DFT results

PBE gives a neutral vacant P site (VP) (next to 3 Al and 1 Ga) in AlGaP$_{2}$ (No. 160) (28 atoms/cell) a mean outward shift of the defect site's first shell of neighbours of -0.183 Å and a largest shift of a host atom of 0.205 Å.

PBEsol predicts that a neutral vacant Al site (VAl) in Al$_{3}$GaN$_{4}$ (No. 215) (32 atoms/cell) has a mean outward shift of the defect site's first shell of neighbours of 0.211 Å and a largest shift of a host atom of 0.211 Å.

PBEsol gives a neutral vacant Co site (VCo) in CoTiZrSi$_{2}$ (No. 119) (25 atoms/cell) a mean outward shift of the defect site's first shell of neighbours of -0.059 Å and a largest shift of a host atom of 0.213 Å.

PBE gives a neutral Cu-on-Sc antisite in ScCu2AlO4 (P2/m) (32-atom cell) a mean outward shift of the defect site's first shell of neighbours of -0.007 Å and a largest shift of a host atom of 0.071 Å.